First-principles data

Within DFT (PBEsol), Ta2Nb2AsN3 (Pmm2) is found to have a lowest optical phonon at the zone centre (negative if imaginary) of 80.80 cm⁻¹.

LaYRhCu (Amm2, #38) was studied in PET-OMat-S (machine-learned potential), where its shear modulus (Hill average) equals 20.17 GPa, its Young's modulus (Hill average) equals 55.13 GPa, its Poisson's ratio (Hill average) equals 0.366, its longitudinal speed of sound in a polycrystal equals 3.658 km/s, its transverse speed of sound in a polycrystal equals 1.679 km/s and its elastic Debye temperature equals 198.4 K.

Within DFT (PBEsol), NbPdAl (I4mm) (on the lattice of NbPdGa) is found to have a phonon-limited resistivity at 300 K of 12.1 μΩ cm.

Zr2HfNbSe8 (C2/m, #12) (+1% biaxial strain in the (100) plane) was studied in r2SCAN+rVV10, where its lattice constant a equals 12.44 Å, its lattice constant b equals 7.475 Å, its lattice constant c equals 8.997 Å, its density equals 6.050 g/cm³, its mean distance to the nearest neighbour equals 2.643 Å and its shortest distance from Nb to its first shell of neighbours equals 2.623 Å.

Sc2AuO2 (I4/mmm, #139) was studied in r2SCAN meta-GGA, where its volume equals 14.7 Å³/atom.

Within HISS, ordered In0.8Ga0.2P0.2As0.8 (R3m, #160) (+1.5% biaxial strain in the (0001) plane) is found to have a theoretical band gap of 0.85 eV.

Within vdW-DF-cx, Y2AuZn (Pm, #6) is found to have a density of states within about 0.2 eV of the Fermi level of 0.826 states/eV per atom and a mean Fermi velocity of 2.730 10⁵ m/s.

Within DFT-LDA, RbK2ScCl6 (R-3, #148) is found to have a theoretical smallest direct gap of 4.090 eV.

Within Stillinger-Weber (force field), HgZn3S4 (P-43m) is found to have a lowest optical phonon at the zone centre (negative if imaginary) of 105.4 cm⁻¹.

NbPt2 (Immm, #71) (+1.5% shear strain between [100] and [001]) was studied in DFT (PBEsol), where its density of states within about 0.2 eV of the Fermi level equals 0.532 states/eV per atom, its mean Fermi velocity equals 6.270 10⁵ m/s, its energy relative to the unstrained cell equals 0.897 meV/atom and its shear stress equals 1.242 GPa.

BaSrMgP2 (Cmc2_1, #36) was studied in HSE06 hybrid DFT, where its density equals 3.628 g/cm³, its mean distance to the nearest neighbour equals 2.815 Å, its lattice constant a equals 4.417 Å, its lattice constant b equals 17.09 Å, its lattice constant c equals 7.546 Å and its mean distance from the Mg site to its 4 nearest neighbours equals 2.668 Å.

LuY2Cu (P4/mmm, #123) was studied in SevenNet-0 (machine-learned potential), where its energy of formation equals -0.12 eV/atom.

SnO (Pca2_1, #29) (at 6 GPa) was studied in HISS, where its theoretical smallest direct gap equals 2.398 eV. Measurements on SnO (P4/nmm) at ambient pressure find a smallest direct gap of 2.5 eV.

Ta3ZrTi2N6 (P4/mmm, #123) was studied in DFT (PBEsol), where its density of states within about 0.4 eV of the Fermi level equals 0.422 states/eV per atom.

Within DFT (PBEsol), Ag3SeF (R3, #146) (remark: without LO-TO splitting) is found to have a top optical phonon of 275 cm-1.

Sc5Nb2O12 (C2/m, #12) (-1.5% biaxial strain in the (100) plane, other dimensions held) was studied in r2SCAN meta-GGA, where its theoretical band gap equals 0.00 eV.